Simulation summary

Q: What does RPBE on rescaled r2SCAN geometries give for the Ta_Cu + N_i defect complex in Cu in #225 (periodic simulation cell of 108 sites) (remark: not checked against measurements; only an order of magnitude, with no vibrational entropy)?
A: The equilibrium log₁₀[c$_{pair}$/(c$_1$ c$_2$)] in dilute solution at 100 °C (c$_1$ and c$_2$ for unpaired atoms, all concentrations per host atom) is 19.6 and the equilibrium log₁₀[c$_{pair}$/(c$_1$ c$_2$)] in dilute solution at 400 °C (c$_1$ and c$_2$ for unpaired atoms, all concentrations per host atom) is 11.2.

Task: estimate the RPBE on rescaled r2SCAN geometries result for the Mo-O pair (Mo on Al's site and interstitial O) in Al in Fm-3m (108-site supercell) (remark: not checked against measurements; takes r2SCAN's k-mesh correction, which is too large for this functional; may not be converged with the k-mesh; only an order of magnitude, with no vibrational entropy).
Answer: equilibrium log₁₀[c$_{pair}$/(c$_1$ c$_2$)] in dilute solution at 100 °C (c$_1$ and c$_2$ for unpaired atoms, all concentrations per host atom) 2.3 and equilibrium log₁₀[c$_{pair}$/(c$_1$ c$_2$)] in dilute solution at 400 °C (c$_1$ and c$_2$ for unpaired atoms, all concentrations per host atom) 1.9